Computed values

Crystal, Space group, System, Theory, Remark, Magnetic moment per atom [μ_B/atom], observed
monoclinic MgMn2Cl6, #12, "nanosheet, 1L", HSE06, not the ground state, 1.11, -
monoclinic Ru2Ir3Co2, #12, "(100) surface plane, 8.7 Å thick film", r²SCAN+rVV10, -, 0.54, -
rhombohedral europium oxide fluoride, -, -, PBEsol, -, 2.00, -
hexagonal Ni3In, #194, -, r²SCAN, -, 0.20, -
tetragonal LaCr2P2, #139, -, HSE06, -, 1.03, -
MnIrCl6, C2, -, LDA, -, 0.50, -
tetragonal CrMn2Ni, #123, "(110) surface plane, 6.1 Å thick film", r²SCAN, doubtful, 1.07, -
tetragonal VCo4Al5, #123, "(101) surface plane, 5.5 Å thick film", PBEsol, -, 0.29, -
orthorhombic sodium trifluorocuprate (NaCuF3), #62, "(100) surface plane, 8.3 Å thick film", r²SCAN+D3(BJ), -, 0.20, -
hexagonal Ni3Fe, #194, -, r²SCAN, -, 1.31, "Fe0.25Ni0.75 (Pm-3m): saturation moment per atom 1.22 μB (single crystal, 300 K, atomically ordered, volume magnetization)"
cubic MgNbCo2, #225, "(110) surface plane, 6.3 Å thick film", LDA, -, 0.00, -
orthorhombic Ti3Cr2N5, #71, "(001) surface plane, 7.3 Å thick film", MS-PBEl, -, 0.56, -
cubic NbCoNiAl, #216, "(110) surface plane, 4.2 Å thick film", r²SCAN, -, 0.26, -
CoPtO3, Cmmm, -, PBEsol, -, 0.36, -
KCoCl3, -, "(10-10)-cut slab, thickness: approx. 12 Å, indexing: ordered cell, substitution: Cs for outermost K", HSE06, -, 0.60, -
orthorhombic Cr3Pt5, #65, -, PBEsol+SOC, -, 1.14, -